Hf₂ZrNbN₃ [R3m], (112̄0)-oriented surface, d_slab = 7.9 Å / DFT-r2SCAN / density of states within about 0.2 eV of the Fermi level: 0.509 states/eV per atom
Co₄Pt₅Zn [P4/mmm] / DFT-HSE06 (remark: doubtful: the cells may be in different spin or electronic states, so their differences needn't come from the stated change) / density of states within about 0.2 eV of the Fermi level: 0.365 states/eV per atom / spin polarisation near the Fermi level: -40.09 % / largest spin moment on one atom: 2.411 μB
MgTiZn2 [Fm-3m], (110) surface, 4.5 Å film / DFT (LDA) / density of states within about 0.2 eV of the Fermi level: 1.093 states/eV per atom
Pt₂AuAg₈ [C2/m], (100)-oriented surface, d_slab = 7.0 Å / DFT-HSE06 (remark: doubtful) / density of states within about 0.2 eV of the Fermi level: 0.260 states/eV per atom
La₂Pd₆Al [P3̄m1], (101̄0)-oriented surface, d_slab = 5.0 Å / DFT-PBEsol / density of states within about 0.2 eV of the Fermi level: 0.487 states/eV per atom
MgHfNiZn [F4̄3m] / vdW-DF-cx / density of states within about 0.2 eV of the Fermi level: 0.546 states/eV per atom / mean Fermi velocity: 3.923 10⁵ m/s
Mg₃Y₃PtSi₂ [P6̄2m], (101̄0)-oriented surface, d_slab = 12.4 Å / DFT (LDA) / density of states within about 0.2 eV of the Fermi level: 0.457 states/eV per atom
Ta3W2Mo [P2/m], (100) surface, 8.4 Å film / DFT-r2SCAN / density of states within about 0.2 eV of the Fermi level: 0.878 states/eV per atom
Ta₃Nb₄Rh, (110)-cut slab, slab thickness of about 9 Å / DFT-PBEsol / density of states within about 0.2 eV of the Fermi level: 1.192 states/eV per atom
Hf₂Ti₂Se₇Te [Pm], isolated sheet, 1L / SCAN+rVV10 / density of states within about 0.2 eV of the Fermi level: 0.204 states/eV per atom
TaRu, (010) film, about 10 Å thick, with Ni for the outermost Ru / mBEEF / density of states within about 0.2 eV of the Fermi level: 1.248 states/eV per atom
TaNb₈, (100)-cut slab, ≈10 Å thick, Nb → Cr substitution at the outermost Nb sites / DFT-PBEsol (remark: doubtful) / density of states within about 0.2 eV of the Fermi level: 1.204 states/eV per atom